Calculated properties

indium gallium zinc oxide [R3m, No. 160], Ga-site Pt, ordered model, q = -1, Pt relaxed off-site, without phonon–carrier scattering, n_def = 1×10²⁰ cm⁻³, isotropic average by PBEsol (partly with r2SCAN force constants) + T-matrix and Boltzmann transport (remark: the same calculation in r2SCAN missed its lab check on dopants that give free carriers; the defect's scattering is probably a little low; the real, disordered material conducts heat much less well; probably a little high, from the phonon mesh) -> lattice thermal conductivity reduction at 300 K 30 %, added lattice thermal resistivity Δ(1/κL) at 300 K 18 m K/kW
α-gallium oxide, Zn interstitial defect, +2 charge state, 1 × 10²⁰ defects per cm³, excluding scattering by free carriers, isotropic average by HSE06 (partly with r2SCAN force constants) + T-matrix and Boltzmann transport (remark: the same calculation in r2SCAN missed its lab check on dopants that give free carriers; the defect's scattering is probably a little low) -> lattice thermal conductivity reduction at 300 K 19 %, added lattice thermal resistivity Δ(1/κL) at 300 K 16 m K/kW
ZnTe [F-43m], Mg on Zn's site, neutral, 1e20 defects/cm³ by HSE06 (partly with r2SCAN force constants) + T-matrix and Boltzmann transport (remark: the same calculation in r2SCAN missed its lab check; the change in the bonds probably reaches beyond the atoms calculated) -> lattice thermal conductivity reduction at 300 K 10 %, added lattice thermal resistivity Δ(1/κL) at 300 K 6.2 m K/kW